Computed values

Formula, Space group, Method, Calculated E_gap [eV]
tetragonal Mn5Al8, I4/m, r2SCAN meta-GGA, 0.00
triclinic CeTi14Sn4TcO40, P1, HSE06 hybrid DFT, 2.97
double perovskite Ba2CdWO6, Fm-3m, HSE06 hybrid DFT, 4.57
trigonal Ca3CdO4, P-3m1, HSE06 hybrid DFT, 2.25
Na2Ba5In8Se5, I4/mmm, r2SCAN meta-GGA, 0.00
BSb, F-43m, HSE06 with spin-orbit coupling, 1.12
triclinic GaMo7Si15PO48, P1, r²SCAN+U, 1.50
NaY4C3, P63/mmc, r2SCAN meta-GGA, 0.00